At the PBEsol level, a nanosheet of TiVPbS6 shows an average distance from each atom to its closest neighbor of 2.353 Å, a distance between the outermost atomic planes of 3.298 Å, a unit-cell parameter a of 3.350 Å, a b lattice parameter of 19.04 Å and an average Pb-site bond length (6 nearest neighbors) of 2.812 Å. At the LDA level, ordered Sc0.25In0.75N in Cm, No. 8 (lattice parameters set to In3GaN4 values) shows an average distance from each atom to its closest neighbor of 2.073 Å and an average Sc-site bond length (4 nearest neighbors) of 2.049 Å. At the PBEsol level, ordered Ga0.4Al0.6N in R3m, No. 160 (under +1.5% shear between [11-20] and [1-100]) shows an average distance from each atom to its closest neighbor of 1.900 Å, a minimum distance from Al to its nearest neighbors of 1.887 Å and a distance from aluminum to the furthest atom in its first coordination sphere of 1.914 Å. At the PBE level, HfNb3O8 in C2/m, No. 12 (lattice parameters set to HfV3O8 values) shows an average distance from each atom to its closest neighbor of 1.969 Å and an average Nb-site bond length (6 nearest neighbors) of 1.995 Å. At the PBE level, ordered Ga0.5Al0.5P in P3m1, No. 156 (lattice parameters set to GaAlAs2 values) shows an average distance from each atom to its closest neighbor of 2.482 Å and an average P-site bond length (4 nearest neighbors) of 2.486 Å. According to PBEsol, NaO3Br in P2_13, No. 198 (lattice parameters set to NaO3Cl values) has an average distance from each atom to its closest neighbor of 1.815 Å and an average Br-site bond length (3 nearest neighbors) of 1.680 Å. At the r2SCAN level, MoGa in P2_13, No. 198 (lattice parameters set to MoSi values) shows an average distance from each atom to its closest neighbor of 2.481 Å and an average Ga-site bond length (13 nearest neighbors) of 2.787 Å. According to PBE+D3(BJ), ordered Hf0.5Zr0.5Cl4 in P2, No. 3 (biaxially strained by +1.5% in the (001) plane, cell otherwise fixed) has an average distance from each atom to its closest neighbor of 2.389 Å, a minimum distance from Zr to its nearest neighbors of 2.324 Å and a distance from zirconium to the furthest atom in its first coordination sphere of 2.683 Å.